| compound | case | method | remark | smallest separation between an Hf atom of the molecule and an H atom of an inhibitor [Å] | precursor Hf height above the top non-hydrogen atom of the undisturbed layer [Å] | Bader charge of the adsorbate [e] |
|---|---|---|---|---|---|---|
| bare molybdenum(110) | HfCl4 adsorbed on a full inhibitor layer of butanal (bound by butanal → C4H7O* + ½ H2; 5.9 per nm²), 1.54 nm² cell | r²SCAN+rVV10 | - | 3.07 | 1.6 | 0.00 |
| bare TiSi₂ (C54) (001) | HfCl4 adsorbed on a full inhibitor layer of butanethiol (bound by BuSH → C4H9S* + H*; 5.1 per nm²), less one molecule per cell,, 1.57 nm² cell | r²SCAN+rVV10 | it binds more strongly between the inhibitors; the slab has a lower form | 2.79 | 1.1 | 0.01 |